Ca₃La₄, (101)-oriented film, ~11 Å slab cut parallel to {771} of the cubic parent structure, with Ba occupying the outermost Ca sites / PBEsol / mean NN distance: 3.539 Å / vertical distance between the top and bottom atoms: 10.30 Å / d_NN between a substituted site and the rest of the film: 3.835 Å
AlGaLaZn₂, (100)-oriented film, ~10 Å thick ({100} of the parent tetragonal lattice), outermost Al replaced by Pb / PBEsol / mean NN distance: 2.656 Å / vertical distance between the top and bottom atoms: 9.299 Å / d_NN between a substituted site and the rest of the film: 2.770 Å
Mo₃Si₂V₃ (space group R32), (101̄0) facet, slab thickness = 3.9 Å / r²SCAN / mean NN distance: 2.411 Å / film thickness (nucleus to nucleus): 2.401 Å / closest atom–atom distance: 2.306 Å
Mg3Zr4 (space group I4/mmm), (101) surface, 9.1 Å film / r²SCAN / mean NN distance: 3.002 Å / film thickness (nucleus to nucleus): 8.359 Å / closest atom–atom distance: 2.917 Å
LaNbO₄ (space group I4₁/a), (101) facet, slab thickness = 4.9 Å / HSE06 / mean NN distance: 1.907 Å / film thickness (nucleus to nucleus): 4.446 Å / closest atom–atom distance: 1.808 Å
Al₂LuNi (space group Cmcm), (001) facet, slab thickness = 6.8 Å / r²SCAN / mean NN distance: 2.481 Å / film thickness (nucleus to nucleus): 5.863 Å / closest atom–atom distance: 2.378 Å
HfInPd (space group P6̄2m), (101̄0) facet, slab thickness = 6.6 Å / r²SCAN / mean NN distance: 2.761 Å / film thickness (nucleus to nucleus): 4.769 Å / closest atom–atom distance: 2.700 Å
Fr2Zn2Te3 (space group C2/m), (010) surface, 11.2 Å film / HSE06 / mean NN distance: 2.922 Å / film thickness (nucleus to nucleus): 10.30 Å / closest atom–atom distance: 2.572 Å
F₄O₂Rb₂Te, (110)-oriented film, ~10 Å slab cut parallel to {10-10} of the hexagonal parent structure, with Cs occupying the outermost Rb sites / PBEsol / mean NN distance: 2.128 Å / vertical distance between the top and bottom atoms: 8.575 Å / d_NN between a substituted site and the rest of the film: 2.903 Å
K₃O₄V (space group I4̄2m), (100) facet, slab thickness = 13.9 Å / HSE06 / mean NN distance: 2.057 Å / film thickness (nucleus to nucleus): 12.55 Å / closest atom–atom distance: 1.700 Å
AgCl₂Cs (space group P4/nmm), (100) facet, slab thickness = 5.0 Å / HSE06 / mean NN distance: 2.772 Å / film thickness (nucleus to nucleus): 2.807 Å / closest atom–atom distance: 2.525 Å
AuTiZn₂, (110)-oriented film, around 9 angstroms thick, outermost zinc swapped out for magnesium / PBEsol / mean NN distance: 2.654 Å / vertical distance between the top and bottom atoms: 8.291 Å / d_NN between a substituted site and the rest of the film: 2.769 Å
Co₄NiRu (space group Amm2), (110) facet, slab thickness = 5.3 Å / r²SCAN / mean NN distance: 2.369 Å / film thickness (nucleus to nucleus): 4.396 Å / closest atom–atom distance: 2.296 Å
BrEu₂P (space group R3̄m), (112̄0) facet, slab thickness = 6.3 Å / PBEsol / mean NN distance: 2.880 Å / film thickness (nucleus to nucleus): 4.154 Å / closest atom–atom distance: 2.799 Å
hcp Sn (space group P63/mmc), (11-20) surface, 6.7 Å film / r²SCAN / mean NN distance: 3.058 Å / film thickness (nucleus to nucleus): 4.331 Å / closest atom–atom distance: 3.058 Å
S₂SnZn (space group Cm), nanosheet, 2-layer / HSE06+D3 / mean NN distance: 2.404 Å / vertical distance between the top and bottom atoms: 7.867 Å / mean interlayer spacing ⟨d⟩: 4.899 Å
LaRuNAs (space group P4/nmm), (100) surface, 8.1 Å film / r²SCAN / mean NN distance: 2.138 Å / film thickness (nucleus to nucleus): 6.388 Å / closest atom–atom distance: 1.909 Å
PPdRu (space group F4̄3m), (110) facet, slab thickness = 7.8 Å / r²SCAN / mean NN distance: 2.348 Å / film thickness (nucleus to nucleus): 6.007 Å / closest atom–atom distance: 2.299 Å
Al₃PdSc₃Si₂ (space group P6̄2m), (101̄0) facet, slab thickness = 11.4 Å / r²SCAN / mean NN distance: 2.621 Å / film thickness (nucleus to nucleus): 10.29 Å / closest atom–atom distance: 2.528 Å
Mo₅Nb₆Ru (space group Immm), (001) facet, slab thickness = 13.5 Å / r²SCAN / mean NN distance: 2.727 Å / film thickness (nucleus to nucleus): 11.20 Å / closest atom–atom distance: 2.696 Å
NaCl-type SSr, (001) facet, slab thickness = 9.0 Å / r²SCAN / mean NN distance: 2.994 Å / film thickness (nucleus to nucleus): 6.046 Å / closest atom–atom distance: 2.964 Å
Ti2MoMn3, (110) film, about 8 Å thick, with Co for the outermost Mn / PBEsol / mean NN distance: 2.445 Å / vertical distance between the top and bottom atoms: 6.341 Å / d_NN between a substituted site and the rest of the film: 2.399 Å
S₂Y (space group C2/m), (010) facet, slab thickness = 8.5 Å / HSE06 / mean NN distance: 2.463 Å / film thickness (nucleus to nucleus): 6.806 Å / closest atom–atom distance: 2.055 Å
HfSSe₃Sn (space group Pm), nanosheet, 2-layer / r²SCAN+D3(BJ) / mean NN distance: 2.614 Å / vertical distance between the top and bottom atoms: 9.323 Å / mean interlayer spacing ⟨d⟩: 6.187 Å
Sn5Te6 (space group C2/m), (110) surface, 12.4 Å film / r²SCAN / mean NN distance: 2.968 Å / film thickness (nucleus to nucleus): 11.31 Å / closest atom–atom distance: 2.928 Å
AuCo₂Hf₂ (space group P4/mbm), (100) facet, slab thickness = 6.9 Å / r²SCAN / mean NN distance: 2.554 Å / film thickness (nucleus to nucleus): 5.426 Å / closest atom–atom distance: 2.443 Å
NiPd₂Te₂ (space group Ibam), (110) facet, slab thickness = 10.9 Å / r²SCAN / mean NN distance: 2.567 Å / film thickness (nucleus to nucleus): 10.14 Å / closest atom–atom distance: 2.484 Å
AlBaSnZn₂ (space group I4mm), (100) facet, slab thickness = 4.6 Å / r²SCAN / mean NN distance: 2.781 Å / film thickness (nucleus to nucleus): 2.634 Å / closest atom–atom distance: 2.537 Å
AlGa₂ (space group P4/mmm), (001) facet, slab thickness = 18.4 Å / r²SCAN / mean NN distance: 2.666 Å / film thickness (nucleus to nucleus): 16.10 Å / closest atom–atom distance: 2.516 Å
YZr4Ru5 (space group P4/mmm), (110) surface, 6.9 Å film / r²SCAN / mean NN distance: 2.748 Å / film thickness (nucleus to nucleus): 5.139 Å / closest atom–atom distance: 2.643 Å
Cs₂HgK₂Sb₂ (space group R3̄m), (112̄0) facet, slab thickness = 9.1 Å / HSE06 / mean NN distance: 3.236 Å / film thickness (nucleus to nucleus): 6.905 Å / closest atom–atom distance: 2.663 Å
Ga₂SnSrZn (space group Imm2), (100) facet, slab thickness = 4.5 Å / r²SCAN / mean NN distance: 2.773 Å / film thickness (nucleus to nucleus): 2.999 Å / closest atom–atom distance: 2.575 Å